First-principles data

| formula | space group | system | functional | result |
|---|---|---|---|---|
| W3MoO12 | Pmmm | -1% uniaxial strain along [100] | PBE | unit cell dimension a 3.786 Å; length of lattice vector b 5.412 Å; unit-cell parameter c 10.82 Å; ρ 6.287 g/cm^3; mean nearest-neighbour distance 1.902 Å; distance from oxygen to the closest atom in its first coordination shell 1.893 Å |
| La3Ru4Fe4B6 | Fmm2 | - | PBEsol | unit cell dimension a 5.297 Å; length of lattice vector b 9.745 Å; unit-cell parameter c 16.80 Å; ρ 8.498 g/cm^3; mean nearest-neighbour distance 2.223 Å |
| TaBiO4 | I41/a | - | PBEsol | energy relative to the Cmmm phase -105.1 meV/atom |
| PbSi2N4 | P21/m | - | GFN1-xTB (tight binding) | wavenumber of the lowest-lying optical phonon at the Brillouin zone centre (negative if imaginary) 54.70 cm-1 |